First-principles data

SnCo₂Fe₄Si (#115) | r2SCAN | magnetic moment: 1.45 μB per atom